compound	case	theory	remark	result
amorphous HfO2 with 6.7 OH per nm²	O atom (in CH3O3S; bonded to S, and to Hf of the surface; one of 2 alike) of reacted MeSO3H (split into CH3O3S (on Hf) and H (on O)), coverage 0.84 per nm²	r²SCAN ΔSCF on r²SCAN+rVV10 geometries	its lab check passed, but had no case like this; one small patch, and a learned potential made the glass; other products may be lower	core-level O 1s binding energy (from the vacuum level of the adsorbate-free surface, calibrated to one measured line) 536.27 eV; core-level O 1s binding-energy shift (relative to the substrate's own line) 1.92 eV; initial-state part of the O 1s shift (relative to the substrate's own line) 0.94 eV; final-state (screening) part of the O 1s shift (relative to the substrate's own line) 0.98 eV
OH-terminated amorphous SiO2 (4.1 OH nm⁻²)	surface O atom (bonded to Si, and to Ta of the adsorbate; 0.4 Å below the adsorbate-free surface's top heavy atom) beside reacted Ta(NMe2)5 (turned into C10H31N5Ta (with H from the slab, on O)), adsorbed at a surface density of 0.69 × 10¹⁴ per cm²	r²SCAN ΔSCF on r²SCAN+rVV10 geometries	its lab check passed, but had no case like this; one small patch, and a learned potential made the glass; the surface is metastable, as it has a lower form; other products may be lower	core-level O 1s binding energy (from the vacuum level of the adsorbate-free surface, calibrated to one measured line) 536.11 eV; core-level O 1s binding-energy shift (relative to the substrate's own line) -2.09 eV; initial-state part of the O 1s shift (relative to the substrate's own line) -1.31 eV; final-state (screening) part of the O 1s shift (relative to the substrate's own line) -0.78 eV
OH-terminated amorphous Al2O3 (7.2 OH nm⁻²)	surface O atom (bonded to H and 2 Al; donating an H bond to O; 2.5 Å below the adsorbate-free surface's top heavy atom) beside intact adsorbed WF6, adsorbed at a surface density of 0.90 × 10¹⁴ per cm²	HSE06 ΔSCF on r²SCAN+rVV10 geometries	its lab check passed, but had no case like this; one small patch, and a learned potential made the glass; the surface is metastable, as it has a lower form; a bond of the surface opens	core-level O 1s binding energy (from the vacuum level of the adsorbate-free surface, calibrated to one measured line) 537.99 eV; core-level O 1s binding-energy shift (relative to the substrate's own line) 2.00 eV